First-principles data

Formula & Space group & Case & Theory & Result \\
\hline
AuCu3 & - & (111) slab, thickness ≈ 11 Å & PW91 & DOS near EF (about ±0.2 eV) 0.365 states/eV per atom \\
Pb4C3Ge & P-43m & - & GGA-PBE & calculated E_gap 0.00 eV \\